PBE0-D3(BJ)//ωB97X-D3(BJ) gives the gas-phase dissociative electron attachment e⁻ + RuH(CO)4 → Ru(CO)4 + H⁻ (remark: not checked against measurements) a thermochemical onset at 0 K of 1.71 eV.

LC-ωPBE-D3(BJ)/SMD//B3LYP-D4 with no outer waters gives the aqueous equilibrium [Al(H2O)6]³⁺ + NO2⁻ ⇌ [Al(NO2)(H2O)5]²⁺ + H2O (ligand, in any protonation state: nitrite) (remark: the same calculation in ωB97M-V/SMD missed its lab check; the method's mean absolute error on like measurements is 8.8 log units) a log K for binding at 25 °C of 6.6.

PBEsol on r2SCAN geometries gives dissolved Cu in Nb2N (space group P-31m) (rich limits set by the pure elements or spontaneous vacancies, ignoring other compounds) (remark: not checked against measurements) an activation energy for interstitial diffusion at equilibrium under Nb-rich conditions, referenced to the most stable site of 2.78 eV and an activation energy for interstitial diffusion at equilibrium under N-rich conditions, referenced to the most stable site of 4.39 eV.

transition-state theory on rev-vdW-DF2//r2SCAN+rVV10 gives MoO2Cl2 adsorbed on a full inhibitor layer of 1,3-dimethylimidazol-2-ylidene (bound by IMe → C5H7N2* + ½ H2; 3.4 per nm²) on TiN (100), bare (lateral cell area: 1.78 nm²) (remark: not checked against measurements; its electronic state is in doubt; with estimated vibrations) a molecular desorption activation energy from the local Arrhenius slope at 400 °C of 2.89 eV, a log10 of the rate coefficient for molecular desorption in s⁻¹ at 250 °C of -8.7, a log10 of the rate coefficient for molecular desorption in s⁻¹ at 400 °C of -2.5 and a log10 of the rate coefficient for molecular desorption in s⁻¹ at 550 °C of 1.4.